Calculated properties

Q: What does r2SCAN ΔSCF on r2SCAN+rVV10 geometries give for a C atom (in C12H31MoN4, which has no bond to the surface; bonded to N and 3 C; one of 2 alike) of reacted Mo(NtBu)2(NMe2)2 (turned into C12H31MoN4 (with H from the slab, with no bond to the surface)) on Ru(0001), with a full layer of H in fcc hollows (coverage 0.63 per nm²) (remark: its lab check passed, but had no case like this; other products may be lower; the hole is probably overscreened in this small cell; a charge-transfer final state, so the main line may lie higher)?
A: The E_B(C 1s) (E_F = 0, calibrated to one experimental line) is 286.73 eV.

Q: What does r2SCAN ΔSCF on r2SCAN+rVV10 geometries give for a C atom (in C11H13Hf; bonded to 3 H and Hf) of reacted HfCp2Me2 (split into C11H13FHf (with F from the slab, with no bond to the surface) and CH3 (on Si)) on β-Si3N4(0001):F,NH (6.0 and 6.0 nm⁻²) (adsorbed at an areal density of 0.67/nm²) (remark: its lab check passed, but had no case like this; other products may be lower)?
A: The binding energy E_b of the carbon 1s level with respect to the vacuum level of the surface without adsorbates (calibrated to one measured line) is 288.39 eV.

Task: estimate the HSE06 ΔSCF on r2SCAN+rVV10 geometries result for a C atom (in a molecule with no bond to the surface; bonded to O and 3 C) of intact adsorbed tBuOH on amorphous SiO2 surface at a coverage of 4.1 OH per nm² (adsorbed at an areal density of 0.69/nm²) (remark: its lab check passed, but had no case like this; one small patch, and a learned potential made the glass; the surface is metastable, as it has a lower form).
Answer: binding energy E_b of the carbon 1s level with respect to the vacuum level of the surface without adsorbates (calibrated to one measured line) 292.41 eV

Q: What does HSE06 ΔSCF on r2SCAN+rVV10 geometries give for a C atom (bonded to F and 2 C, and to Al of the surface) of intact adsorbed hexafluorobutadiene on bare AlN(10-10) (coverage 1.08 per nm²) (remark: its lab check passed, but had no case like this; at best metastable, as a reacted form is lower)?
A: The binding energy E_b of the carbon 1s level with respect to the vacuum level of the surface without adsorbates (calibrated to one measured line) is 291.51 eV.